DFT results

an O vacancy near the interface of GeO2 on Ge(111), 2.3 Å into the amorphous GeO2 from interface 1, at a site bonded to 2 Ge
functional: HSE06
remark: one site in one model; one charge is only metastable; this method missed its lab check; includes rebonding
vertical level above valence band of Ge (charge +2 to +1): -0.03 eV
relaxation energy after the vertical transition (charge +2 to +1): 0.44 eV
mass-weighted displacement ΔQ between the charge states (+2/+1): 5.5 amu^½ Å

Ge vacancy defect near the (001) Ge/HfO2 interface, Ge side of interface 1 (upper Ge(001) face adjoining HfO2), depth 4.7 Å, site with 4 Ge neighbors
functional: HSE06
remark: one site in one model; one charge is only metastable; not converged with the cell's size; this method missed its lab check
vertical level above valence band of Ge (charge -2 to -3): 0.87 eV
relaxation energy after the vertical transition (charge -2 to -3): 0.13 eV
vertical level above valence band of Ge (charge -3 to -2): 0.62 eV
relaxation energy after the vertical transition (charge -3 to -2): 0.12 eV
mass-weighted displacement ΔQ between the charge states (-2/-3): 2.7 amu^½ Å